Calculated properties

LaMgPd<sub>2</sub>Zn (#119), lattice fixed to that of SrMgPd<sub>2</sub>Zn / DFT (r2SCAN) / mean distance to the nearest neighbour: 2.758 Å / mean distance from the La site to its 16 nearest neighbours: 3.432 Å
SnSeTe (#12), lattice fixed to that of PtSeTe / DFT (PBEsol) / mean distance to the nearest neighbour: 2.726 Å / mean distance from the Sn site to its 6 nearest neighbours: 2.766 Å
Sn<sub>2</sub>Ge<sub>5</sub>C (#35), +1.6% (100) biaxial strain, out-of-plane dimension fixed / DFT (r2SCAN) / mean distance to the nearest neighbour: 2.321 Å / shortest distance from Ge to its first shell of neighbours: 2.149 Å / longest distance from Ge to its first shell of neighbours: 2.625 Å
LiFeF<sub>6</sub> (#148), +5.4% shear, axes [0001] and [11-20] / hybrid DFT (HSE06) / mean distance to the nearest neighbour: 1.771 Å / shortest distance from F to its first shell of neighbours: 1.738 Å / longest distance from F to its first shell of neighbours: 1.740 Å
GaAlNAs (#17), +2% (010) biaxial strain, out-of-plane dimension fixed / DFT (r2SCAN) / mean distance to the nearest neighbour: 2.126 Å / shortest distance from Ga to its first shell of neighbours: 2.141 Å / longest distance from Ga to its first shell of neighbours: 2.141 Å
Na<sub>2</sub>CsNbO<sub>4</sub> (#121), -3% (001) biaxial strain, out-of-plane dimension fixed / DFT (r2SCAN) / mean distance to the nearest neighbour: 2.092 Å / shortest distance from O to its first shell of neighbours: 1.850 Å / longest distance from O to its first shell of neighbours: 1.850 Å
HfMoS<sub>3</sub>Te (#156), lattice fixed to that of TiMoS<sub>3</sub>Te / r2SCAN+rVV10 / mean distance to the nearest neighbour: 2.509 Å / mean distance from the Hf site to its 6 nearest neighbours: 2.508 Å
D022 TaAl3 (I4/mmm), +1.5% shear strain between [100] and [001] / DFT (r2SCAN) / mean distance to the nearest neighbour: 2.711 Å / shortest distance from Ta to its first shell of neighbours: 2.712 Å / longest distance from Ta to its first shell of neighbours: 2.886 Å
Ga<sub>3</sub>Al<sub>2</sub>As<sub>4</sub>Sb (#160), lattice fixed to that of Ga<sub>3</sub>Al<sub>2</sub>P<sub>4</sub>Sb / DFT (r2SCAN) / mean distance to the nearest neighbour: 2.403 Å / mean distance from the As site to its 4 nearest neighbours: 2.404 Å
In<sub>3</sub>AlAs<sub>2</sub>Sb<sub>2</sub> (#35), +1% strain along [010], no Poisson relaxation / hybrid DFT (HSE06) / mean distance to the nearest neighbour: 2.623 Å / shortest distance from As to its first shell of neighbours: 2.523 Å / longest distance from As to its first shell of neighbours: 2.688 Å
CaHgBr2 (R-3m), on the lattice of CaHgI2 / DFT (r2SCAN) / mean distance to the nearest neighbour: 3.322 Å / mean distance from the Br site to its 3 nearest neighbours: 2.966 Å
Sc<sub>2</sub>S<sub>2</sub>Se (#71), +2% strain along [001], no Poisson relaxation / DFT (r2SCAN) / mean distance to the nearest neighbour: 2.602 Å / shortest distance from Sc to its first shell of neighbours: 2.573 Å / longest distance from Sc to its first shell of neighbours: 2.719 Å
CdSnAs<sub>2</sub> (#115), +2.4% (001) biaxial strain, out-of-plane dimension fixed / DFT (r2SCAN) / mean distance to the nearest neighbour: 2.680 Å / shortest distance from Sn to its first shell of neighbours: 2.689 Å / longest distance from Sn to its first shell of neighbours: 2.689 Å
ordered MgSe<sub>0.2</sub>Te<sub>0.8</sub> (#119), -3% (001) biaxial strain, out-of-plane dimension fixed / DFT (r2SCAN) / mean distance to the nearest neighbour: 2.684 Å / shortest distance from Te to its first shell of neighbours: 2.730 Å / longest distance from Te to its first shell of neighbours: 2.736 Å
Hf<sub>2</sub>PdAl<sub>3</sub> (#166), lattice fixed to that of Hf<sub>2</sub>NiAl<sub>3</sub> / DFT (r2SCAN) / mean distance to the nearest neighbour: 2.684 Å / mean distance from the Pd site to its 6 nearest neighbours: 2.543 Å
TaRu<sub>2</sub>Cu (#225), lattice fixed to that of TaRu<sub>2</sub>Al / DFT (r2SCAN) / mean distance to the nearest neighbour: 2.661 Å / mean distance from the Cu site to its 8 nearest neighbours: 2.661 Å
TePI (#156), lattice fixed to that of TeAsI / r2SCAN+D3(BJ) / mean distance to the nearest neighbour: 2.820 Å / mean distance from the P site to its 6 nearest neighbours: 2.861 Å
TiNb<sub>2</sub>RuN<sub>2</sub> (#44), lattice fixed to that of TiMo<sub>2</sub>RuN<sub>2</sub> / DFT (r2SCAN) / mean distance to the nearest neighbour: 2.084 Å / mean distance from the Nb site to its 3 nearest neighbours: 2.111 Å
MnCuGa (#194), +2.4% (11-20) biaxial strain, out-of-plane dimension fixed / DFT (r2SCAN) / mean distance to the nearest neighbour: 2.543 Å / shortest distance from Cu to its first shell of neighbours: 2.426 Å / longest distance from Cu to its first shell of neighbours: 2.839 Å
Bi<sub>6</sub>WO<sub>12</sub> (#148), +1.5% shear, axes [1-100] and [11-20] / DFT (r2SCAN) / mean distance to the nearest neighbour: 2.072 Å / shortest distance from Bi to its first shell of neighbours: 2.154 Å / longest distance from Bi to its first shell of neighbours: 2.965 Å
Rb<sub>3</sub>WO<sub>3</sub>F<sub>3</sub> (#146), +4.5% shear, axes [1-100] and [11-20] / DFT (r2SCAN) / mean distance to the nearest neighbour: 2.168 Å / shortest distance from F to its first shell of neighbours: 2.081 Å / longest distance from F to its first shell of neighbours: 2.100 Å
Ga<sub>3</sub>AlN<sub>3</sub>As (#160), lattice fixed to that of Ga<sub>3</sub>AlN<sub>3</sub>P / DFT (r2SCAN) / mean distance to the nearest neighbour: 1.993 Å / mean distance from the As site to its 4 nearest neighbours: 2.245 Å
TiTaN<sub>2</sub> (#164), lattice fixed to that of HfTaN<sub>2</sub> / DFT (PBEsol) / mean distance to the nearest neighbour: 2.241 Å / mean distance from the Ti site to its 6 nearest neighbours: 2.232 Å
VInSbF<sub>6</sub> (#143), +2% (0001) biaxial strain, out-of-plane dimension fixed / r2SCAN+rVV10 / mean distance to the nearest neighbour: 2.078 Å / shortest distance from V to its first shell of neighbours: 2.037 Å / longest distance from V to its first shell of neighbours: 2.176 Å
ordered In<sub>1.5</sub>Al<sub>0.5</sub>S<sub>3</sub> (#8), at 6 GPa / HSE06+D3 (remark: doubtful: two programs disagree under rVV10) / mean distance to the nearest neighbour: 2.411 Å / longest distance from S to its first shell of neighbours: 2.781 Å
Lu<sub>2</sub>C<sub>3</sub>N<sub>6</sub> (#12), lattice fixed to that of Y<sub>2</sub>C<sub>3</sub>N<sub>6</sub> / DFT (r2SCAN) / mean distance to the nearest neighbour: 1.428 Å / mean distance from the Lu site to its 7 nearest neighbours: 2.426 Å
ordered Ga<sub>0.5</sub>Al<sub>0.5</sub>Sb (#160), +2.4% (0001) biaxial strain, out-of-plane dimension fixed / DFT (r2SCAN) / mean distance to the nearest neighbour: 2.690 Å / shortest distance from Ga to its first shell of neighbours: 2.683 Å / longest distance from Ga to its first shell of neighbours: 2.717 Å
Fr<sub>2</sub>LuAgBr<sub>6</sub> (#225), +1.5% strain along [110], no Poisson relaxation / DFT (r2SCAN) / mean distance to the nearest neighbour: 3.004 Å / shortest distance from Ag to its first shell of neighbours: 2.863 Å / longest distance from Ag to its first shell of neighbours: 2.902 Å
YLu<sub>3</sub>Sb<sub>2</sub>Se<sub>2</sub> (#8), lattice fixed to that of YLu<sub>3</sub>Sb<sub>2</sub>Te<sub>2</sub> / DFT (r2SCAN) / mean distance to the nearest neighbour: 3.018 Å / mean distance from the Se site to its 6 nearest neighbours: 3.022 Å
Ba<sub>2</sub>HgGe (#225), lattice fixed to that of Sr<sub>2</sub>HgGe / DFT (r2SCAN) / mean distance to the nearest neighbour: 3.382 Å / mean distance from the Ba site to its 8 nearest neighbours: 3.382 Å
MgCdPt2O6 (R3), on the lattice of MgZnPt2O6 / DFT (r2SCAN) / mean distance to the nearest neighbour: 1.999 Å / mean distance from the Cd site to its 6 nearest neighbours: 2.251 Å
GaB<sub>2</sub>P<sub>3</sub> (#156), +1.6% (0001) biaxial strain, out-of-plane dimension fixed / DFT (r2SCAN) / mean distance to the nearest neighbour: 2.034 Å / shortest distance from Ga to its first shell of neighbours: 2.235 Å / longest distance from Ga to its first shell of neighbours: 2.344 Å